When CaAu₂GeSe₂Te₂ (space group C2, #5) is calculated with DFT-PBEsol, the conduction-band effective mass is 0.24 m_e.
We ran LDA (VWN) on SrAg2S2 (space group P-3m1) and found that its conduction-band effective mass is 0.13 m_e.
When LaKO₂ (space group P6₃/mmc, #194) is calculated with DFT-r2SCAN, the conduction-band effective mass is 0.99 m_e.
We ran DFT-r2SCAN on Li₄K₂PSb (space group Pmm2, #25) and found that its conduction-band effective mass is 0.31 m_e.
When Tl₂SrO₂ (space group R-3m, #166) is calculated with r²SCAN+rVV10, the conduction-band effective mass is 0.26 m_e.
We ran rVV10 on Li₂TeBr₆ (space group R-3, #148) and found that its conduction-band effective mass is 0.99 m_e.
When Sn₂Cu₄S₂TeSe₃ (space group P1, #1) is calculated with DFT-HSE06, the conduction-band effective mass is 0.09 m_e.
We ran MS1 on Ba₃GeO₅ (space group P-43m, #215) and found that its conduction-band effective mass is 0.43 m_e.
When Ca₂TeI₂ (space group R-3m, #166) is calculated with AK13, the conduction-band effective mass is 0.93 m_e.
We ran EV93 on Sr2AuN (space group R-3m) and found that its conduction-band effective mass is 0.20 m_e.
We ran DFT-r2SCAN on CaGa2Te4 (space group Cccm) and found that its conduction-band effective mass is 0.24 m_e.
We ran DFT-PBEsol on CaSb₂HfO₆ (space group R3, #146) and found that its conduction-band effective mass is 0.75 m_e.